According to r²SCAN, W_Si at the Σ11 (113)[1-10] symmetric tilt grain boundary in CaF2-type NiSi2 (one solute per 0.72 nm² of boundary area) (remark: not checked against measurements) has a segregation energy from its most stable form, off the lattice sites beside an empty Si site, in bulk NiSi2 (negative if bound) (most stable site) of -0.75 eV.

According to r²SCAN, C_Si at the coincidence-site-lattice interface between Si-terminated NiSi2(111) and N-terminated TiN(111) (solute replacing Si, d = 0.6 Å from the interface plane, solute density 1/0.88 nm⁻², coincidence cell 7:12, twist 10.9°, ε(TiN) = -2.8%, -2.8%) (remark: not checked against measurements; an idealized interface, with no sites tried inside the TiN) has a segregation energy from its most stable form, off the lattice sites beside an empty Si site, in bulk NiSi2 (negative if bound) of -1.39 eV.